Crystal  Symmetry  Functional  Bulk modulus [GPa]
YCuSi  P-62m  PET-OMat-S (machine-learned potential)  94
Pd3In  Pmm2  PET-OMAD-S (machine-learned potential)  160
Ti2TaMo3  P4mm  EAM (force field)  189
TiNbV4  F-43m  GGA-PBEsol  179